{"compound": "bare amorphous HfO₂ surface", "system": "reaction [C6H6N]* + Ru(tmm)(CO)3 → [C6H6N]Ru(tmm)(CO)2* + CO (Ru(tmm)(CO)3 = tricarbonyl(trimethylenemethane)ruthenium) at a full inhibitor layer of aniline (bound by aniline → C6H6N* + H*; 1.7 per nm²), 1.19 nm² cell, gas at 10 Pa", "method": "transition-state theory on optB88-vdW//r2SCAN+rVV10", "remark": "not checked against measurements; an unconfirmed saddle; one patch of a glass that a learned potential made; with estimated vibrations", "log10 of the net rate per site in s⁻¹, ignoring competing reactions (150 °C)": -16.2, "log10 of the net rate per site in s⁻¹, ignoring competing reactions (250 °C)": -13.3, "log10 of the net rate per site in s⁻¹, ignoring competing reactions (350 °C)": -11.3}
{"compound": "bare TiN(100)", "system": "reaction MoO2Cl2 → MoO2Cl* + Cl* at a full inhibitor layer of benzaldehyde (bound by benzaldehyde → benzaldehyde*; 2.2 per nm²), less one molecule per cell,, 1.78 nm² cell", "method": "r2SCAN+rVV10", "reacting Mo-Cl distance at the transition state [Å]": 4.36, "reacting Cl-Ti distance at the transition state [Å]": 3.02}
{"compound": "clean (111) surface of copper", "system": "reaction RuCpEt(CO)2 → Ru(C5H5)Et(CO)* + CO* (RuCpEt(CO)2 = dicarbonyl(cyclopentadienyl)(ethyl)ruthenium) at a full inhibitor layer of butanethiol (bound by BuSH → C4H9S* + ½ H2; 6.1 per nm²), 1.48 nm² cell", "method": "r2SCAN+rVV10", "remark": "not checked against measurements; a surface atom is drawn up, over an unknown barrier; from a constrained structure, not a true saddle; its electronic state is in doubt", "transition-state energy (relative to the separated reactants) [eV]": 3.64, "activation barrier (from the adsorbed state) [eV]": 4.02, "shift of the transition-state energy by the inhibitor (inhibited less uninhibited surface, each at its best site) [eV]": 4.35}
{"compound": "W(110) + (2×1)-O(3-fold hollow) at θ = 1/2", "system": "reaction MoCl5 → MoCl4* + Cl* at a full inhibitor layer of butanethiol (bound by BuSH → C4H9S* + ½ H2; 5.3 per nm²), less one molecule per cell,, 1.70 nm² cell, gas at 10 Pa", "method": "transition-state theory on optB88-vdW//r2SCAN+rVV10", "remark": "not checked against measurements; a product has no bond to the surface, and might desorb; an unconfirmed saddle; each molecule is taken to wait as the bound ion; the adsorbed precursor is ionized, so this holds only at about one per cell; the product can fall back, so it assumes a further step that takes 1 s; the reference layer relaxed to a lower form; with estimated vibrations", "log10 of the net rate per site in s⁻¹, ignoring competing reactions (250 °C)": -2.5, "log10 of the net rate per site in s⁻¹, ignoring competing reactions (400 °C)": -3.3, "log10 of the net rate per site in s⁻¹, ignoring competing reactions (550 °C)": -5.2}
{"compound": "amorphous SiO2 with 4.1 OH per nm², carrying the product of O-H* + Ru(cymene)(chd) → O-Ru(cymene)(chd·H)*", "system": "reaction Ru(cymene)(chd·H)* + H2 → RuH(cymene)(chd·H)* + H* (with that H on an atom that held the fragment), 1.45 nm² cell", "method": "HSE06-D3(BJ)//r2SCAN+rVV10", "remark": "not checked against measurements; a product has no bond to the surface, and might desorb; one patch of a glass that a learned potential made; other bonds change too; the precursor's own reaction is doubtful; the slab has a lower form", "reaction energy (from the separated reactants to the adsorbed products) [eV]": -0.82}
{"compound": "clean (0001) surface of ruthenium", "system": "reaction [C8H17S]* + HfCl4 → Cl* + [C8H17S]HfCl3 at a full inhibitor layer of 1-octanethiol (bound by OctSH → C8H17S* + ½ H2; 5.7 per nm²), 1.57 nm² cell, gas at 10 Pa", "method": "transition-state theory on rev-vdW-DF2//r2SCAN+rVV10", "remark": "not checked against measurements; from a constrained structure, not a true saddle; the final products' energy is unknown; the top may be a constrained point on the way into the layer; with estimated vibrations", "log10 of the net rate per site in s⁻¹, ignoring competing reactions (150 °C)": -38.2, "log10 of the net rate per site in s⁻¹, ignoring competing reactions (250 °C)": -31.0, "log10 of the net rate per site in s⁻¹, ignoring competing reactions (350 °C)": -26.0}